DFT results

Within PET-OMAD-S (machine-learned potential), NbZr2Hf5N8 (Pm, monoclinic) is found to have a B0 of 260 GPa.

CoVP2 (P63/mmc) was studied in PBE, where its B0 equals 184 GPa.

Ti2HfN3 (P-3m1, trigonal) was studied in MACE-MPA-0 (machine-learned potential), where its B0 equals 255 GPa.

Within MACE-MPA-0 (machine-learned potential), GaAl4YN6 (C2, monoclinic) is found to have a B0 of 208 GPa.

TaSi3C4 (P3m1, trigonal) was studied in PET-OMat-S (machine-learned potential), where its B0 equals 199 GPa.

HfZr2AlC4 (Pmmm) was studied in SevenNet-0 (machine-learned potential), where its B0 equals 240 GPa.

Within SevenNet-l3i5 (machine-learned potential), Al3YN4 (Cmmm, orthorhombic) is found to have a B0 of 218 GPa.

Within PBEsol+D3, ordered In0.75Ga0.25P (P-43m, cubic) is found to have a B0 of 75 GPa.

Within PBE, CsK3Cl4 (R-3m) is found to have a B0 of 16 GPa.

ordered Al0.75Ga0.25As (Pm-3m, cubic) was studied in GFN1-xTB (tight binding), where its B0 equals 84 GPa.

Au3PtZrLu (Cm, monoclinic) was studied in SevenNet-l3i5 (machine-learned potential), where its B0 equals 129 GPa.

In the lab, Si (Fd-3m) shows a bulk modulus of 97.9 GPa (diamond, isothermal). diamond cubic Si was studied in LDA, where its B0 equals 97 GPa.